First-principles data

Bi substituting for Pb in K2PbO3 (Cmc21) (1 in 6) was studied in PBEsol (remark: doubtful: the moment doesn't fit the electron count, so bands are partly filled on this k-mesh), where its net spin moment of the cell equals 0.889 μB and its largest spin moment on one atom equals 0.160 μB.
The neutral point defect V(O) (4-fold site) in O3 Pt1 Sr1 (Cmcm) (30-atom cell) was studied in r2SCAN, where its largest shift of a host atom equals 0.144 Å.
The (100) surface plane of Co1 Rh1 Si2 Sr1 (I-4m2) (8.0 Å film) was studied in r2SCAN, where its surface energy equals 1.52 J/m2.
Within r2SCAN, the (100) surface of ZrCo2As2 (P4/nmm) (7.9 Å film) is found to have a magnetic moment of 0.27 μB/atom.
The (001) surface plane of Mo2 O6 W1 (P42/mnm) (4.0 Å film) was studied in HSE06, where its computed band gap equals 0.00 eV.
Ca4 Co3 Mg2 Rh1 (C2) was studied in MACE-MPA-0 (machine-learned potential), where its volume equals 21.8 Å³/atom.
The neutral point defect Al(Sb) (next to 4 Ga) in ordered Ga0.8Al0.2Sb (I-4) (30-atom cell, from the pure elements) was studied in HSE06 (remark: doubtful: it includes the strain energy of another functional's geometry), where its formation energy equals 2.19 eV.
Within PET-MAD-S 1.6 (machine-learned potential), Al1 Mg4 Sn1 (P4/mmm) (remark: without LO-TO splitting) is found to have a highest zone-center phonon of 269 cm-1.
Within r2SCAN, the point defect Y(Sc) (site 3 of 3) in ordered Sc0.75In0.25N (Cmmm) (1 in 12) is found to have a substitution energy of 0.69 eV.
Within LDA, the point defect Sn(Al) (site 2 of 2) in Al2 In1 N6 Sc3 (Pm) (1 in 8) is found to have a computed widest gap near the Fermi level of 1.208 eV and a computed gap between filled and empty levels of 0.000 eV.
Within HSE06, the point defect Pt(Si) in modified spinel dimagnesium silicate (1 in 8) is found to have a substitution energy of 10.87 eV.
W3MoGe4Si4 (P4mm) was studied in HISS, where its density of states within about 0.4 eV of the Fermi level equals 0.091 states/eV per atom.
Ta2VW3 (P4/mmm) was studied in MS-B86bl, where its density of states within about 0.4 eV of the Fermi level equals 0.781 states/eV per atom.
When undoped NaNbO3 (Pbcm) is measured, the band gap is 3.26 eV. The neutral point defect V(O) in N-phase sodium metaniobate (40-atom cell) was studied in HSE06 (remark: doubtful: the cells may differ in a second way, such as a distortion that only some of them made, so their differences needn't come from the stated change), where its computed widest gap near the Fermi level equals 2.549 eV.
Within PBEsol, the point defect Pt(Co) in Al11 Co1 (P-3m1) (1 in 4) (remark: doubtful) is found to have a net spin moment of the cell of 1.453 μB.
The (010) surface plane of Cu1 Ga1 S1 Te1 (Cc) (4.0 Å film) was studied in HSE06, where its ionization potential equals 5.99 eV.
Cu1 Ni1 Ti1 W1 (P4mm) was studied in PBEsol, where its bulk modulus equals 205 GPa.
The (100) surface plane of copper germanium selenide (Cmc21) (5.8 Å film) was studied in HSEsol (remark: doubtful: it includes the strain energy of another functional's geometry), where its surface energy equals 0.26 J/m2.
Within TM, Cd5 Hg1 S3 Se3 (Cm) (remark: doubtful: it includes the strain energy of another functional's geometry) is found to have a formation energy of -0.47 eV/atom.
Au2 Ca4 Ge1 (R-3m) was studied in r2SCAN+rVV10, where its density of states within about 0.2 eV of the Fermi level equals 0.290 states/eV per atom.
The point defect Tl(Hg) in Cu2 Ge1 Hg1 Se2 Te2 (C2) (1 in 4) was studied in r2SCAN, where its lattice constant a equals 12.87 Å, its lattice constant b equals 6.046 Å, its lattice constant c equals 6.037 Å, its mean distance from the doped site to its 4 nearest neighbours equals 2.918 Å and its change in volume per atom equals 1.347 %.
Co1 Cu3 Mn2 Ni2 (Fmmm) was studied in PBEsol, where its mean distance from Cu to its 12 nearest neighbours equals 2.513 Å.
Within HSE06, the (110) surface of Ir2PdGa3 (P4/mmm) (10.3 Å film) is found to have a density of states within about 0.2 eV of the Fermi level of 0.262 states/eV per atom.
Within PBEsol, Co1 Ni4 Pd1 (P4/mmm) is found to have a density of states within about 0.4 eV of the Fermi level of 1.406 states/eV per atom, a spin polarisation near the Fermi level of -61.39 % and a largest spin moment on one atom of 1.742 μB.